DFT results

ordered In0.75Ga0.25Te0.5Se0.5 [F222, #22], +1% [001] uniaxial strain | r2SCAN | maximum first-shell bond length around indium: 3.563 Å | mean lateral strain ε_lat: -0.195 %
Al2CuSiO6 [P-6m2, #187], pressure: 3 GPa | PET-OMat-S (machine-learned potential) | V/N: 10 Å³ per atom
NbZr6GeO16 [C2, #5] | PBE | D_calc: 5.888 g/cm3 | average distance from each atom to its closest neighbor: 1.991 Å | unit cell dimension a: 11.77 Å | lattice parameter b: 5.089 Å | cell length c: 10.17 Å | conventional unit-cell parameter β: 116.2 °
hcp Cu [P6_3/mmc, #194], under biaxial strain of +2.25% in the (10-10) plane | PW91 | density of states N(E) averaged over approximately E_F ± 0.2 eV: 0.324 states/eV per atom | average electron speed at the Fermi level: 9.893 10⁵ m/s
ordered AgTa0.5Nb0.5O3 [R3, #146], +2% biaxial strain parallel to (0001), zero out-of-plane strain | PBE | strain-induced change in total energy: 8.224 meV per atom | average in-plane normal stress (+ tensile, − compressive): 5.294 GPa
CdPTe3 [C2/m, #12], under biaxial strain of -1.5% in the (001) plane | PBE+D3(BJ) (remark: doubtful: the gap is so narrow that the bands may be inverted) | conduction-band effective mass: 0.32 m_e
Pt-Pd-Mg compound PtPdMg2 [C2/m, #12] | PBE | V/N: 17 Å³ per atom
ordered RbCl0.5Br0.5 [P4/mmm, #123] | PBE | formation energy per atom: -1.8 eV atom⁻¹
strontium zirconium tin oxide Sr2ZrSnO6 [I4/m, #87], -1.6% [001] uniaxial strain | LDA | strain-induced change in total energy: 3.268 meV per atom | applied uniaxial stress (σ > 0 for tension): -5.089 GPa
orthorhombic Ca2Si, -3% [010] uniaxial strain | PW91 | conduction-band effective mass: 0.18 m_e
HfCaO2S [P4/mmm, #123], pressure: 9 GPa | PBE (remark: without LO-TO splitting) | highest optical phonon frequency at Γ: 613 cm^-1
vanadium hafnium tantalum selenide VHfTaSe6 [P3m1, #156], under biaxial strain of +3% in the (0001) plane | optB88-vdW | density of states N(E) averaged over approximately E_F ± 0.2 eV: 0.492 states/eV per atom | degree of spin polarisation around E_F: 43.02 % | max. atomic spin moment m_s: 1.355 μB
manganese zinc oxide MnZnO2 [P3m1, #156], -0.8% [1-100] uniaxial strain | rigid-ion Morse (force field) (remark: not the ground state) | V/N: 13 Å³ per atom
tantalum tungsten sulfide TaWS4 [P-6m2, #187], under biaxial strain of +1.5% in the (0001) plane | LDA | calculated bandgap: 0.0 eV
Mn-Co compound MnCo7 [Pmm2, #25] | MACE-MPA-0 (machine-learned potential) | lowest zone-centre optic mode frequency (negative when imaginary): 93.90 cm^-1
SbVAs2Cl2 [P-6m2, #187] | LAK | net magnetization: 0.1 Bohr magnetons per atom
Si5C3 [Pm, #6], pressure: 3 GPa | LAK | density of states N(E) averaged over approximately E_F ± 0.2 eV: 0.219 states/eV per atom
SrAl2HfO6 [Imm2], -3% uniaxial strain along [100] | LDA | calculated bandgap: 4.0 eV
SnPbGe2 [Pmm2] | PBEsol | D_calc: 8.153 g/cm3 | average distance from each atom to its closest neighbor: 2.843 Å | unit cell dimension a: 5.451 Å | lattice parameter b: 5.581 Å | cell length c: 3.154 Å | average Pb-site bond length (6 nearest neighbors): 3.059 Å
TiTaNbC3 [I4mm] | PBE | V/N: 11 Å³ per atom
ordered Mg0.5Zn0.5Al2O4 [F-43m, #216] | PBE+D3 | directional harmonic mean hole mass ⟨1/m_h*⟩⁻¹: 1.045 m_e
zirconium hafnium nitride Zr2HfN3 [Immm, #71], in the Zr2TiN3 lattice | PBEsol | average distance from each atom to its closest neighbor: 2.213 Å | average Hf-site bond length (6 nearest neighbors): 2.206 Å
Ge2Sb2Se5 [Cm, #8] | PET-OMAD-S (machine-learned potential) | formation energy per atom: -0.2 eV atom⁻¹
Ge2CO6 [C2, #5], +1.6% biaxial strain parallel to (001), zero out-of-plane strain | PBEsol | strain-induced change in total energy: 2.517 meV per atom | average in-plane normal stress (+ tensile, − compressive): 2.453 GPa
PtCr2Se2Te4 [P3m1, #156], +3% biaxial strain parallel to (0001), zero out-of-plane strain | rev-vdW-DF2 | average distance from each atom to its closest neighbor: 2.654 Å | shortest bond length from Te to its first coordination sphere: 2.695 Å | maximum first-shell bond length around tellurium: 2.758 Å
manganese telluride MnTe [P6_3/mmc, #194], pressure: 3 GPa | PW91 (remark: doubtful) | density of states N(E) averaged over approximately E_F ± 0.2 eV: 0.475 states/eV per atom
Mn-Fe-Ni compound MnFe2Ni9 [P4/mmm, #123], under biaxial strain of +1% in the (001) plane | MEAM (force field) | V/N: 11 Å³ per atom
TaSiC2 [P63mc], P3m1 order with 50% unlike pairs | PBEsol | calculated bandgap: 0.0 eV
ordered Hf0.75Ti0.25S2, ultrathin sheet, strained -1% along both in-plane axes | HSE06+D3(BJ) | calculated minimum direct energy gap: 1.332 eV
Mn-Fe-Ir-Ni compound MnFe2Ir4Ni5 [Pmmm, #47] | PET-OMat-S (machine-learned potential) (remark: without LO-TO splitting) | highest optical phonon frequency at Γ: 248 cm^-1
Mn3S2Te [P3m1, #156] | r2SCAN (remark: not the ground state) | net magnetization: 2.5 Bohr magnetons per atom
lanthanum iron aluminum oxide La3FeAl2O9 [P4/mmm, #123], pressure: 4 GPa | PBEsol | density of states N(E) averaged over approximately E_F ± 0.4 eV: 0.181 states/eV per atom | degree of spin polarisation around E_F: -59.20 %